First-principles data

Formula, System, Theory, Remark, Initial-state ΔBE(O 1s) vs. the O mean in the defect-free film [eV], Initial-state oxygen 1s core-electron binding energy minus that of the same atom without the defect [eV]
amorphous InGaZnO₄ with a low mass density of 5.53 g cm⁻³, "O atom (bonded to 1 In and 2 Ga; 2.88 Å from the defect) at interstitial H (charge +1; as a hydroxyl; nearest metals Ga at 2.3 Å, Ga at 2.3 Å, Zn at 2.5 Å, In at 2.9 Å and In at 3.0 Å)", r²SCAN, "not checked against measurements; a learned potential made the glass; includes a lasting rearrangement of the glass; without the cell's charged background, about 0.2 eV higher per unit of positive charge; with the core hole its sign may differ", 0.12, 0.34